Simulation summary

SnGe₂Si (I4̄2d) by r2SCAN meta-GGA -> r2SCAN high-frequency relative permittivity 16.16
Zn5Te4Se (Imm2) by r2SCAN meta-GGA -> r2SCAN high-frequency relative permittivity 7.61
chalcopyrite CuAlS2 (I-42d) by r2SCAN meta-GGA -> r2SCAN high-frequency relative permittivity 5.91
Al2BiAs (I-42d) by r2SCAN meta-GGA -> r2SCAN high-frequency relative permittivity 10.69
HgBeTe₂ (I4̄2d) by r2SCAN meta-GGA -> r2SCAN high-frequency relative permittivity 9.45
K₂Pt(CN)₄ (potassium platinocyanide) (Pccn) by r2SCAN meta-GGA -> r2SCAN high-frequency relative permittivity 2.94
In₃AsO₇ (C222₁) by r2SCAN meta-GGA -> r2SCAN high-frequency relative permittivity 4.41
Ca4Ta2O9 (P-3c1) by r2SCAN meta-GGA -> r2SCAN high-frequency relative permittivity 3.64
BiIn24Al7N32 (P1) by r2SCAN meta-GGA -> r2SCAN high-frequency relative permittivity 6.88
Lu(ClO₄)₃·3H₂O (P1̄) by r2SCAN meta-GGA -> r2SCAN high-frequency relative permittivity 2.40
Sb₂Se₂S (Pnma) by r2SCAN meta-GGA -> r2SCAN high-frequency relative permittivity 12.58
weberite-type Dy₃TaO₇ (C222₁) by r2SCAN meta-GGA -> r2SCAN high-frequency relative permittivity 4.23